With HSE06 ΔSCF on r²SCAN+rVV10 geometries, we obtain for an O atom (in CO2; bonded to C) of reacted CO2 (inserted into a surface Si-Si bond) on Si(100)-(2×1), with one OH and one H on each dimer, and every OH on the same side of the row (coverage 0.85 per nm²) (remark: other products may be lower; less sure, as electrons probably drifted into a level that the hole pulls down) a core-level O 1s binding energy (from the vacuum level of the adsorbate-free surface, calibrated to one measured line) of 536.00 eV.

With DFT-LDA, we obtain for wurtzite-type ZnS with magnesium substituted on 8.33% of the cation sites (relaxed lattice parameters and positions (zero stress), one Zn44Mg4S48 SQS, no configurational averaging) (remark: not checked against measurements) a longitudinal sound speed along c at open circuit of 6.13 km/s.

With B2GP-PLYP-D3(BJ)//ωB97X-D3(BJ), we obtain for ion-pair production in the gas phase (e + Co(SiCl3)(CO)3 → Co(CO)3⁺ + SiCl3⁻ + e) (remark: not checked against measurements) a thermochemical threshold energy at 0 K of 8.08 eV.

With LAK, we obtain for C49 HfSi2 [Cmcm] (r²SCAN geometry, c < a < b setting) a ballistic conductance per area (across the (111) plane) of 0.387 ×10¹⁵ S/m².

With B2GP-PLYP-D3(BJ)//ωB97X-D3(BJ), we obtain for the gas-phase ion-pair formation e⁻ + Ni(CO)3(PMe3) → Ni(CO)2(PMe3)⁻ + CO⁺ + e⁻ (remark: not checked against measurements; the double hybrid and the other functionals disagree; spin-contaminated) a thermochemical threshold energy at 0 K of 16.71 eV.

Calculations on the (0001) facet of hexagonal Ti [P63/mmc] (18.6 Å slab model cut between planes separated by 2.32 Å, atomic positions optimized in a (1×1) cell) with r2SCAN meta-GGA (remark: in r2SCAN the structure is unstable, or nearly so, even before it's strained; r2SCAN probably overstates the clean faces' magnetism) yield a work function of 3.99 eV. Experimentally, Ti (hcp, P63/mmc) has a work function of 4.45 eV ((0001) face).

Calculations on tricarbonyl(trimethylenemethane)ruthenium adsorbed on a full inhibitor layer of butylphosphonic acid (bound by BuPO3H2 + OH* → PC4H10O3* + H2O; 3.4 per nm²), less one molecule per cell, on amorphous SiO2 with 4.1 OH/nm² (slab cell with a surface area of 1.45 nm²) with r²SCAN+rVV10 (remark: one patch of a glass that a learned potential made; the slab has a lower form) yield a shortest distance from the molecule's O to an inhibitor's H of 2.55 Å, a height of the precursor's Ru above the undisturbed layer's top heavy atom of -2.1 Å and a net Bader charge of the adsorbed molecule of 0.00 e.

Calculations on an O atom (bonded to 4 Zn at 1.92 to 2.02 Å) (the lower in coupling of 2 such) in amorphous In-Zn oxide (In:Zn = 1:5) (defect-free, quenched sample 2) with r2SCAN meta-GGA (remark: such values missed their lab check; a learned potential made the glass) yield a quadrupole coupling C_Q of ¹⁷O of -2.60 MHz and a field-gradient asymmetry η of 0.70.

Calculations on thermal ALD of RuAl on Al-terminated RuAl(100) from Ru(acac)2(CO)2, then Al(N(CH3)2)3, then H2 (doses: 10 Pa for 2 s then 100 Pa for 10 s then 100 Pa for 10 s, with 5 s purges, acac: acetylacetonate) with a mean-field microkinetic model on r²SCAN+rVV10//rev-vdW-DF2 (worse than guessing on published processes) (remark: this model missed its lab check; the model has no sink for the precursor's carbon, so any that stays limits growth; saturation is unsure, as dense layers rebuild the surface; no growth of RuAl, with solid Al2O3 favoured; that may be false, as this functional puts deposition too far uphill; the co-reactant alone keeps depositing its own metal; not yet steady) yield a net Al growth per cycle (400 °C) of 0.00 atoms/nm² and a net Ru growth per cycle (400 °C) of 0.0077 atoms/nm².

Calculations on a recoiling Si atom in SiGe [F-43m] (bonded to 4 Ge, 144-atom cell at 0 K, kicked about 3° off [111], 3° from pointing at a bonded neighbour, on a line that passes 0.1 Å from the Ge atom 2.4 Å ahead) with r²SCAN molecular dynamics yield a greatest kinetic energy of any other atom (after a recoil of 6.91 eV) of 3.5 eV, a greatest kinetic energy of any other atom (after a recoil of 8.29 eV) of 4.4 eV, a greatest kinetic energy of any other atom (after a recoil of 9.95 eV) of 5.5 eV, a greatest kinetic energy of any other atom (after a recoil of 11.9 eV) of 6.7 eV, a greatest kinetic energy of any other atom (after a recoil of 14.3 eV) of 8.3 eV and a greatest kinetic energy of any other atom (after a recoil of 15.7 eV) of 9.3 eV.

Calculations on the gas-phase dissociative electron attachment e⁻ + BCl(OiPr) → BCl⁻ + OiPr with ωB97M-V//ωB97X-D3(BJ) (remark: not checked against measurements) yield a thermochemical threshold energy at 0 K of 4.23 eV.

With ωB97X-D3(BJ), we obtain for the product complex of the vapor-phase ligand redistribution MoO2Br2 + Zn(C2H5)2 → MoO2(C2H5)Br + Zn(C2H5)Br (2S+1 = 1) an entropy at 298 K and 1 bar relative to the separated reactants of -173.9 J/(mol K), a O-Zn distance (additional bond between the two reactants) of 2.10 Å, a O-Zn Mayer bond order (additional bond between the two reactants) of 0.29 and a total Hirshfeld charge on the first reactant's atoms of -0.23 e.

Calculations on the reaction CH2C(O)O* + O* → CHC(O)O* + OH* on Rh(111) with rev-vdW-DF2 yield a C-H distance in the transition state (breaking bond) of 1.50 Å, a H-O distance in the transition state (forming bond) of 1.15 Å, a magnitude of the transition state's imaginary frequency (rigid slab) of 1200 cm-1, a net Bader charge on the adsorbate in the transition state of -1.26 e and a zero-point correction to the forward barrier of -0.18 eV.

Calculations on SiBrCl2 adsorbed on Si/Ti-terminated C54-TiSi2(131) (axes a < b < c) with rev-vdW-DF2 yield a shortest bond from adsorbate Si to surface Ti of 2.54 Å, a shortest bond from adsorbate Si to surface Si of 2.89 Å, a shortest bond from adsorbate Cl to surface Ti of 2.41 Å, a shortest bond from adsorbate Br to surface Ti of 2.65 Å, a longest Cl-Si bond length within the adsorbate of 2.37 Å and a Si-Br bond length within the adsorbate of 2.54 Å.

Calculations on an adlayer of atomic Zn on Mo(110) (1.12 nm² cell) with rev-vdW-DF2 (remark: lies above a mixture of thinner and denser layers in rev-vdW-DF2) yield a work function (10.7 per nm²) of 4.46 eV and a mean Bader charge per adsorbate (10.7 per nm²) of -0.08 e.

With optB88-vdW//r²SCAN+rVV10, we obtain for the reaction SiMe2(NMe2)2 → SiC6H18N2(H)* (in which the surface's O-H bond parts, with what it took from the surface in brackets; SiMe2(NMe2)2 = bis(dimethylamino)dimethylsilane) on OH-terminated disordered RuO2 layer on Ru(0001) at 3.8 OH/nm², modelling native ruthenium oxide (slab cell with a surface area of 1.57 nm²) (remark: not checked against measurements; its electronic state is in doubt; one patch of a glass that a learned potential made) a reaction energy (from the separated reactants to the adsorbed products) of -1.80 eV.

Calculations on a surface Zr atom (bonded to 6 O, and to N of the adsorbate; 1.0 Å below the adsorbate-free surface's top heavy atom; one of 3 alike) beside the adsorbed product of the step Hf(NEtMe)4 → Hf(NEtMe)3* + NEtMe* on clean (-111) face of ZrO2 in the monoclinic phase (surface coverage 0.75 nm⁻²) with HSE06 ΔSCF on r²SCAN+rVV10 geometries (remark: its lab check passed, but had no case like this; its calibration, in a metal, may not carry over; the product may have lower forms; less sure for a transition metal in a compound) yield a core-level Zr 3d5/2 binding energy (from the vacuum level of the adsorbate-free surface, calibrated to one measured line) of 186.69 eV.

Calculations on a regular Si-O bond near the interface of SiO2 on the polar faces of GaN (1.3 Å into the amorphous SiO2 from interface 1, the Ga face, (0001), of GaN against SiO2, total charge 0, reaction: Si-O + H2O → Si-OH + H-O) with RPBE (remark: one path at one site in one model; an end point may not be fully relaxed; more than one step, with one saddle converged; the products have a lower arrangement; not checked against measurements) yield a reverse barrier of 1.97 eV.

Calculations on Si-Si oxidation in the Si(OH)3-SiH3 silicon cluster model by HOCl(aq) (etchant conc. 1 M, single-step oxidation, 3 added explicit H₂O) with DLPNO-CCSD(T)/CBS//B3LYP-D4 plus ωB97M-V/SMD solvation (remark: this method missed its lab check) yield a Gibbs energy barrier at 25 °C (largest rise from the reactants or any minimum reached first) of 83.3 kJ/mol and a log10 of the Eyring rate per bond in s⁻¹ (25 °C, 1 mol/L of etchant) of -1.8.

Calculations on a surface Cu atom (bonded to H and 9 Cu, and to Si of the adsorbate; 0.1 Å above the adsorbate-free surface's top heavy atom; one of 4 alike) beside intact adsorbed trisilylamine on clean (111) surface of copper (surface coverage 1.14 nm⁻²) with PBEsol ΔSCF on r²SCAN+rVV10 geometries (remark: its lab check passed, but had no case like this) yield a core-level Cu 2p3/2 binding energy (from the Fermi level, calibrated to one measured line) of 933.32 eV and a core-level Cu 2p3/2 binding-energy shift (relative to the substrate's own line) of 0.51 eV.

Calculations on gaseous Si(NC4H8) (name: (pyrrolidino)silicon) with B2GP-PLYP-D3(BJ)//ωB97X-D3(BJ) (remark: not checked against measurements; a ground state's spin is unsure) yield an adiabatic electron affinity of 0.11 eV and an anion vertical detachment energy of 0.35 eV.

Calculations on a free-standing (100) film of 4 cation layers cut from θ (C2/m) Al2O3 (indexed on a 11.8 × 2.9 × 5.6 Å cell, bare) with HSE06 on r²SCAN+rVV10 geometries (remark: not checked against measurements; the k-mesh can miss a band edge) yield an ionisation energy (mean of both faces) of 8.01 eV, an electron affinity (mean of both faces) of 1.79 eV and a calculated band gap (counting any surface states) of 6.23 eV.

Calculations on a Ga atom (neighbours O at 1.87, 1.91 and 1.92 Å; H at 1.62 Å; nearest metal Zn at 2.88 Å; 1.62 Å from the defect) at an O vacancy holding one H (charge +1; as H on metal; the missing O was bonded to 1 Ga and 3 Zn; nearest metals Ga at 1.7 Å, Zn at 2.1 Å, Zn at 2.1 Å, Zn at 2.3 Å and Ga at 3.0 Å) in a-In–Ga–Zn–O with cation ratio In:Ga:Zn = 1:3:2 with r2SCAN meta-GGA (remark: such values missed their lab check; a learned potential made the glass) yield a quadrupole coupling C_Q of ⁷¹Ga of -9.7 MHz and a field-gradient asymmetry η of 0.80.

Calculations on ZnO (wurtzite) (monodomain (0001) layer at a biaxial strain of 0%) with r²SCAN+rVV10 (remark: not checked against measurements) yield an elastic constant C11 of 211 GPa, an elastic constant C12 of 134 GPa, an elastic constant C13 of 119 GPa, an elastic constant C33 of 223 GPa and an elastic constant C44 of 36 GPa.